tetragonal UPd₂Ge₂ (space group I4/mmm) was studied in r2SCAN meta-GGA, where its theoretical band gap equals 0.00 eV.
trigonal CdHfBr₆ (space group P3̄1c) was studied in r2SCAN+rVV10, where its theoretical band gap equals 3.29 eV.
Within HSE06 hybrid DFT, orthorhombic C₂H₅ClZn (space group Pbca) is found to have a theoretical band gap of 4.78 eV.
orthorhombic ZnBeTe₂ (space group Pmc2₁) was studied in HSE06 hybrid DFT, where its theoretical band gap equals 2.44 eV.
Within r2SCAN+U, triclinic Hg₂Co₃O₈ (space group P1̄) is found to have a theoretical band gap of 0.91 eV.
zinc-blende ZnSe (space group F4̄3m) was studied in GW (G0W0 from r2SCAN), where its theoretical band gap equals 2.76 eV. As measured, it has a band gap of 2.67 eV (300 K, direct).
Within HSE06 hybrid DFT, orthorhombic SO₂Cl₂ (space group Fdd2) is found to have a theoretical band gap of 5.52 eV.
monoclinic BiHgI (space group C2/m) was studied in HSE06 hybrid DFT, where its theoretical band gap equals 0.82 eV.